Computed values

[hybrid DFT (HSE06)] ZrSe3 (P21/m), Fe substituting for Zr, 1 in 8 (remark: doubtful: it includes the strain energy of another functional's geometry): substitution energy E_sub = 4.80 eV
[DFT (r2SCAN)] Ba2CaAl2As4 (P-1), Hg substituting for Al, 1 in 8: substitution energy E_sub = 1.40 eV
[DFT-PBEsol] Cd3SeTe2 (#8), bismuth-on-tellurium substitution (site 3 of 4), site fraction 1/12 (remark: doubtful): substitution energy E_sub = 1.88 eV
[DFT-PBEsol] ScHfIr2 (#123), iron-on-iridium substitution, site fraction 1/16: substitution energy E_sub = 1.23 eV
[DFT (r2SCAN)] La2Rh2In (#127), cerium-on-lanthanum substitution, site fraction 1/12: substitution energy E_sub = -0.19 eV
[hybrid DFT (HSE06)] CaLaPt4Sn2 (P-6m2), Cd substituting for Sn, 1 in 8 (remark: doubtful: it includes the strain energy of another functional's geometry): substitution energy E_sub = 0.70 eV
[DFT-PBEsol] Co3PdN (#221), nickel-on-palladium substitution, site fraction 1/8: substitution energy E_sub = 0.22 eV
[DFT (r2SCAN)] NiCu3O6 (#65), hydrogen-on-oxygen substitution (4-fold site), site fraction 1/18 (remark: doubtful): substitution energy E_sub = 1.43 eV
[hybrid DFT (HSE06)] Cu2CdSnTe4 (#121), indium-on-cadmium substitution, site fraction 1/4 (remark: doubtful: it includes the strain energy of another functional's geometry): substitution energy E_sub = 0.76 eV
[MACE-MPA-0 (machine-learned potential)] Ba2Cu3VS6 (#15), antimony-on-sulfur substitution (4-fold site), site fraction 1/12: substitution energy E_sub = 1.76 eV
[MACE-MPA-0 (machine-learned potential)] Ag3BiTe4 (#12), phosphorus-on-tellurium substitution (next to 4 Ag and 2 Bi), site fraction 1/12: substitution energy E_sub = 1.04 eV
[DFT (LDA)] TaCr2 (#227), zirconium-on-chromium substitution, site fraction 1/16 (remark: doubtful: it includes the strain energy of another functional's geometry): substitution energy E_sub = 1.47 eV
[DFT (r2SCAN)] zinc silicate-II, scandium-on-zinc substitution, site fraction 1/8: substitution energy E_sub = -2.46 eV
[DFT-PBEsol] A15 Nb3Ir, gold-on-niobium substitution, site fraction 1/24 (remark: doubtful): substitution energy E_sub = 0.81 eV
[DFT-PBEsol] rhombohedral BaBiO3 (R-3), Re substituting for Bi (site 1 of 2), 1 in 6: substitution energy E_sub = -3.83 eV
[r2SCAN+SOC] ZrNbB2 (C2), Ga substituting for B (9-fold site), 1 in 14: substitution energy E_sub = 1.76 eV